{"formula": "hexagonal intermetallic Mg2CoSn", "sg": "P63/mmc", "case": "under uniaxial strain of -2% in the [11-20] direction", "xc": "r2SCAN meta-GGA", "density of states within about 0.2 eV of the Fermi level [states/eV per atom]": 0.528, "energy relative to the unstrained cell [meV/atom]": 2.790, "uniaxial stress, positive in tension [GPa]": -2.494}
{"formula": "hexagonal GeSe2", "sg": "P63mc", "case": "at the lattice parameters of SnSe2", "xc": "r²SCAN+rVV10", "density of states within about 0.2 eV of the Fermi level [states/eV per atom]": 0.197}
{"formula": "tetragonal intermetallic W5Cr", "sg": "P4/mmm", "case": "at the lattice parameters of V5Cr", "xc": "AM05", "density of states within about 0.2 eV of the Fermi level [states/eV per atom]": 0.501}
{"formula": "Cu3Al5", "sg": "P2/m", "xc": "r²SCAN+SOC", "density of states within about 0.2 eV of the Fermi level [states/eV per atom]": 0.272}